Simulation summary

r²SCAN predicts that Ti$_3$Zn [Pmmn, orthorhombic] has a states at the Fermi level per eV per atom of its element (Ti 3d) of 0.72 and a states at the Fermi level per eV per atom of its element (Zn 3d) of 0.018.
r²SCAN predicts that ZrAgZnSn [Pmmm, orthorhombic] has a states at the Fermi level per eV per atom of its element (Zr 4d) of 0.88, a states at the Fermi level per eV per atom of its element (Ag 4d) of 0.047, a states at the Fermi level per eV per atom of its element (Zn 3d) of 0.008, a states at the Fermi level per eV per atom of its element (Sn 5s) of 0.007 and a states at the Fermi level per eV per atom of its element (Sn 5p) of 0.12.